{"compound": "Mg3P2", "space_group": "P-3m1", "system": "(11-20) face, 12.4 Å film", "method": "HSE06@PBE", "calculated smallest direct gap [eV]": 1.631, "lab value": "bulk Mg3P2 (Ia-3): band gap = 1.6 eV (approximate value)"}